Calculated properties

crystal, system, theory, remark, result
adsorbed SiCl layer on the Si-terminated (021) surface of C49-phase TiSi2 (lattice constants a < c < b), surface cell area 1.36 nm², RPBE//rev-vdW-DF2, not checked against measurements; the surface itself rearranges, "ΔEf per adsorbate at θ = 5.2 nm⁻² (ref. SiH4(g), HCl(g), H2(g)) -0.80 eV; ΔEf per adsorbate at θ = 8.1 nm⁻² (ref. SiH4(g), HCl(g), H2(g)) -0.57 eV"
atomic Mo adlayer on Si-terminated tetragonal MoSi2(112), surface cell area 1.24 nm², rev-vdW-DF2, "not checked against measurements; the surface itself rearranges; lies above a mixture of thinner and denser layers in rev-vdW-DF2; may be far too high, as forms that rebuild the surface were set aside", "average formation energy per adsorbed species at 14.5 per square nanometre, referred to solid molybdenum 0.64 eV"
Cp-covered Rh(111), surface cell area 1.57 nm², r2SCAN+rVV10//rev-vdW-DF2, "not checked against measurements; a forced packing, past saturation; the slab's lower magnetic state isn't used", "mean reaction energy per adsorbate for forming the adlayer from CH4(g) and H2(g), at 3.8 nm⁻² 5.21 eV"
surface-bound (CH3)3CN on the Si-terminated (112) plane of tetragonal-phase WSi2, surface cell area 1.66 nm², optB88-vdW//rev-vdW-DF2, not checked against measurements; the surface itself rearranges, "ΔEf per adsorbate at θ = 3.6 nm⁻² (ref. CH4(g), NH3(g), H2(g)) 2.05 eV"
an adlayer of atomic Cl on Co(0001), 0.85 nm² cell, RPBE//rev-vdW-DF2, not checked against measurements, "adlayer formation energy per adsorbate at 9.4/nm², with gas-phase Cl2 as the reference state -1.51 eV; adlayer formation energy per adsorbate at 10.6/nm², with gas-phase Cl2 as the reference state -1.30 eV; adlayer formation energy per adsorbate at 14.1/nm², with gas-phase Cl2 as the reference state -0.53 eV"
adlayer of acac on Ru(10-15), "1.35 nm² cell, acac: acetylacetonate", optB88-vdW//rev-vdW-DF2, not checked against measurements; lies above a mixture of thinner and denser layers in rev-vdW-DF2, "ΔEf per adsorbate at θ = 3.7 nm⁻² (ref. CH4(g), H2O(g), H2(g)) 3.72 eV"
adsorbed CN on the Co/Si-terminated (100) surface of CoSi, surface cell area 1.17 nm², optB88-vdW//rev-vdW-DF2, not checked against measurements; the surface itself rearranges; at best metastable in rev-vdW-DF2; lies above a mixture of thinner and denser layers in rev-vdW-DF2, "ΔEf per adsorbate at θ = 10.2 nm⁻² (ref. CH4(g), NH3(g), H2(g)) 2.74 eV"
an adlayer of atomic Cl on Cu(111), 0.9 nm² cell, rev-vdW-DF2, at best metastable in rev-vdW-DF2; lies above a mixture of thinner and denser layers in rev-vdW-DF2, "adlayer formation energy per adsorbate at 11.1/nm², with gas-phase Cl2 as the reference state -1.21 eV"
Si-terminated Mo3Si(110) with an adlayer of H atoms, surface cell area 1.35 nm², r2SCAN+rVV10//rev-vdW-DF2, not checked against measurements; the surface itself rearranges; at best metastable in rev-vdW-DF2, "adlayer formation energy per adsorbate at 23.6/nm², with gas-phase H2 as the reference state -0.09 eV"
an adlayer of RuCp on Al-terminated RuAl(100), 1.61 nm² cell, RPBE//rev-vdW-DF2, "not checked against measurements; a forced packing, past saturation", "adsorbate formation energy averaged over the layer, 5.0 nm⁻², with chemical potentials set by Ru(s), CH4(g) and H2(g) 7.34 eV"
"(110) facet of Al3Ta, Al-terminated, with adsorbed Al atoms", surface cell area 1.4 nm², r2SCAN+rVV10//rev-vdW-DF2, not checked against measurements; lies above a mixture of thinner and denser layers in rev-vdW-DF2, "average formation energy per adsorbed species at 15.1 per square nanometre, referred to solid aluminum 0.05 eV"
an adlayer of NH on Si-terminated CoSi2(111), 1.12 nm² cell, optB88-vdW//rev-vdW-DF2, not checked against measurements, "mean reaction energy per adsorbate for forming the adlayer from NH3(g) and H2(g), at 0.9 nm⁻² 0.21 eV"
"atomic carbon overlayer on ZrSi2(021) (Si termination, c < a < b)", surface cell area 0.92 nm², rev-vdW-DF2, not checked against measurements; the surface itself rearranges; lies above a mixture of thinner and denser layers in rev-vdW-DF2, "mean reaction energy per adsorbate for forming the adlayer from CH4(g) and H2(g), at 6.6 nm⁻² 1.91 eV"
SiH3* on Mo(111), surface cell area 1.2 nm², r2SCAN+rVV10//rev-vdW-DF2, "a forced packing, past saturation", "mean reaction energy per adsorbate for forming the adlayer from SiH4(g) and H2(g), at 6.7 nm⁻² -2.77 eV"
"CH3C(ads) layer on NiSi(010) (Ni/Si-term., b < a < c)", surface cell area 1.16 nm², rev-vdW-DF2, not checked against measurements; the surface itself rearranges, "mean reaction energy per adsorbate for forming the adlayer from CH4(g) and H2(g), at 5.2 nm⁻² 1.71 eV; mean reaction energy per adsorbate for forming the adlayer from CH4(g) and H2(g), at 6.9 nm⁻² 1.89 eV; mean reaction energy per adsorbate for forming the adlayer from CH4(g) and H2(g), at 7.8 nm⁻² 1.99 eV; mean reaction energy per adsorbate for forming the adlayer from CH4(g) and H2(g), at 8.7 nm⁻² 2.10 eV; mean reaction energy per adsorbate for forming the adlayer from CH4(g) and H2(g), at 11.3 nm⁻² 2.66 eV"
an adlayer of atomic F on Al/Rh-terminated RhAl(110), 1.01 nm² cell, optB88-vdW//rev-vdW-DF2, "not checked against measurements; the surface itself rearranges; at best metastable in rev-vdW-DF2; may be far too high, as forms that rebuild the surface were set aside", "adlayer formation energy per adsorbate at 13.8/nm², with gas-phase F2 as the reference state -3.65 eV; adlayer formation energy per adsorbate at 15.8/nm², with gas-phase F2 as the reference state -3.57 eV"